Task: estimate the DFT-HSE06 result for Ag substituting for Ti in antiferrodistortive O<sub>3</sub>SrTi (charge -2, spin 1/2, about Ci symmetry, nucleus: Ag with 6 O at 2.07 to 2.24 Å, part of the defect and with the most spin) (remark: transition-metal guests' couplings missed their lab check; some of the distortion may be the host's own; the orbital term is left out, and may be large).
Answer: smallest-magnitude principal value of the ¹⁰⁷Ag hyperfine tensor 21.1 MHz, second-strongest principal component of the silver-107 hyperfine interaction 93.5 MHz, strongest principal component of the silver-107 hyperfine interaction 155 MHz and core-polarization contribution to the ¹⁰⁷Ag Fermi-contact hyperfine term 22.4 MHz